r²SCAN predicts that a (11-20) slab of rhombohedral PtPdNi2 in #166 (8.0 Å thick layer) has a specific surface energy of 2.1 J/m^2. r2SCAN+rVV10 predicts that a (001) slab of cubic NiSeS in #198 (8.5 Å thick layer) (remark: doubtful: it includes the strain energy of another functional's geometry) has a specific surface energy of 0.5 J/m^2. DFT-LDA predicts that a (010) slab of orthorhombic SrSn5 in #71 (10.4 Å thick layer) (remark: doubtful: it includes the strain energy of another functional's geometry) has a specific surface energy of 0.8 J/m^2. r2SCAN+SOC gives a (100) slab of tetragonal Pt4Pd4Bi in #139 (8.5 Å thick layer) (remark: doubtful: it includes the strain energy of another functional's geometry) a specific surface energy of 1.6 J/m^2. r²SCAN gives the (110) surface of Sc2Ag2Al in Cmmm (12.6 Å film) a specific surface energy of 1.5 J/m^2. GGA-PBEsol predicts that the (10-10) surface of HfTaGaC in P-3m1 (13.7 Å film) has a specific surface energy of 2.9 J/m^2. SevenNet-0+D3(BJ) (machine-learned potential) predicts that a (100) slab of monoclinic CsSbF4 (cesium tetrafluoroantimonate(III)) in #5 (15.1 Å thick layer) has a specific surface energy of 0.2 J/m^2. HSEsol predicts that a (100) slab of orthorhombic Pt2Cu5Ge in #55 (13.1 Å thick layer) (remark: doubtful: it includes the strain energy of another functional's geometry) has a specific surface energy of 1.8 J/m^2. HSE gives a (110) slab of tetragonal TaCu2Al in #123 (6.1 Å thick layer) (remark: doubtful: it includes the strain energy of another functional's geometry) a specific surface energy of 2.0 J/m^2. GGA-PBEsol gives a (100) slab of tetragonal Ir3Rh in #139 (7.6 Å thick layer) a specific surface energy of 3.3 J/m^2. GGA-PBEsol gives a (110) slab of cubic HfRuCoAl in #216 (6.5 Å thick layer) a specific surface energy of 2.5 J/m^2. DFT-LDA predicts that the (11-20) surface of Cs2SiH6 in P-3m1 (11.5 Å film) (remark: doubtful: it includes the strain energy of another functional's geometry) has a specific surface energy of 0.4 J/m^2.